Simulation summary

- ZnMg2O3 in P-6m2, +2.4% strain applied along the [1-100] axis: PBE mean transverse strain -0.892 %
- lithium zinc antimonide in P6_3mc, -1.2% strain applied along the [010] axis: LDA mean transverse strain 0.336 %
- gadolinium cuprate in I4/mmm, -1% strain applied along the [001] axis: PBE mean transverse strain 0.135 %
- ordered HgS0.5Te0.5 in R3m, +0.75% strain applied along the [11-20] axis: LDA mean transverse strain -0.284 %
- rhombohedral barium titanate, -3.6% strain applied along the [1-100] axis: PBE mean transverse strain 1.319 %
- ordered AlP0.5Sb0.5 in R3m, -3% strain applied along the [0001] axis: PBE mean transverse strain 0.675 %
- Na2SrGeS4 in I-42m, +1.5% uniaxial strain along [001]: r2SCAN mean transverse strain -0.421 %
- ordered Sn0.8Ge0.2Se2 in P-3m1, +2.4% strain applied along the [1-100] axis: PBE+D3(BJ) mean transverse strain -0.836 %
- InSbSeTe2 in R3m, +1.5% strain applied along the [1-100] axis: PBE+D3(BJ) mean transverse strain -0.551 %
- NiPtCoFe in Pmmm, +0.8% strain applied along the [001] axis: PBEsol (remark: doubtful) mean transverse strain -0.277 %
- VScBr6 in P-31m, +2% strain applied along the [1-100] axis: rVV10 mean transverse strain -0.332 %
- MnHfGe in P-62m, +0.75% strain applied along the [0001] axis: PBEsol mean transverse strain -0.297 %